Experiment gives CuTi (amorphous) a Young's modulus of 96.7 GPa (293 K).
Q: What does DFT-PBE give for gamma-CuTi [#129]?
A: The shear modulus G is 62 GPa and the Young modulus is 161 GPa.

Task: estimate the DFT-r2SCAN result for PON [#9].
Answer: cell volume per atom 11.6 A^3/atom

Q: What does optB86b-vdW give for LiHCl₂ [#8]?
A: The calculated density is 1.69 g cm⁻³ and the energy above the convex hull of competing phases is 35 meV per atom.

Q: What does DFT-PBEsol give for BePaGe [#194]?
A: The calculated density is 10.00 g cm⁻³ and the total DOS at the Fermi energy is 1.32 per eV per atom.

Task: estimate the r2SCANh result for MgCsSb [#129].
Answer: calculated bandgap energy 1.58 eV

Q: What does DFT-PBE give for zircon-type CrErO₄?
A: The shear modulus G is 49 GPa and the Young modulus is 130 GPa.

Q: What does r2SCAN+U give for AlU3O6(OH)6 [R-3]?
A: The ΔEf is -2.47 eV per atom.

Q: What does DFT-r2SCAN give for Mn5GaO8 [I-4m2]?
A: The calculated density is 5.10 g cm⁻³, the crystal binding energy relative to isolated atoms is 5.01 eV per atom and the total DOS at the Fermi energy is 0.213 per eV per atom.